Formula & Symmetry & Theory & Remark & E − E(Amm2 ordering) [meV atom⁻¹] \\
\hline
Y2FeCoGe4 & No. 1 & N12 & doubtful: it includes the strain energy of another functional's geometry & -16.29 \\
Cd2HgZnSe4 & No. 44 & HSE06 hybrid DFT & - & -1.136 \\